Computed values

- amorphous InGaZnO4 of low density (5.24 g/cm³), In atom (with a share of the trapped electrons; neighbours O at 2.16, 2.19, 2.29 and 2.33 Å; nearest metal Ga at 2.70 Å; 4.15 Å from the defect) at interstitial H (charge -1; as a hydroxyl; nearest metals In at 2.4 Å, In at 2.5 Å, Zn at 2.6 Å, Zn at 2.8 Å and Ga at 3.1 Å): r²SCAN ΔSCF (remark: not checked against measurements; a learned potential made the glass; metals trap two of the electrons, and in HSE06 such forms are almost never as stable as charge +1; includes a lasting rearrangement of the glass; without the cell's charged background, about 0.2 eV higher per unit of positive charge) core-level In 3d binding-energy shift (relative to its element's mean in the defect-free film) -0.44 eV